Simulation summary

the reaction CH3C(C)CH2* + O* → CH3C(C)CH* + OH* on Ru(0001) by r²SCAN+rVV10//rev-vdW-DF2 (remark: the same calculation in rev-vdW-DF2 missed its lab check) → transition-state energy relative to the separately adsorbed reactants 1.57 eV
elementary step CHCHCHCHCHCC* + O* → CCHCHCHCHCC* + OH* on Mo(110) by rev-vdW-DF2 (remark: this method missed its lab check) → transition-state energy relative to the separately adsorbed reactants 1.52 eV